First-principles data

[DFT (LDA)] cubic TiNbCu4 (F-43m): volume = 12.7 Å³ per atom